Simulation summary

At the DFT (r2SCAN) level, Ta₃O₆N [#9] shows a D_calc of 9.12 g/cc, an energy above the convex hull of competing phases of 53 meV per atom and a cohesive energy (E_coh) of 7.33 eV atom⁻¹. At the optB86b-vdW level, TaTe₃ [#11] shows a net spin moment of 0.00 μB per atom. At the r2SCAN, averaged at 300 K level, Cs₂InCrI₆ [#225] shows an average hole effective mass of 0.31 m_e. According to DFT (PBE), Y₃CuC₄ [#71] (wavelength: 633, thickness: 10) has a CIE a* of 6, a b* of 3, a C* (CIE L*C*h) of 7, an integrated solar absorptance A_sol of an optically flat surface of 54 %, a light transmittance τv for a 10-nm-thick layer of 46 % and a width of the hyperbolic energy window of 0.00 eV.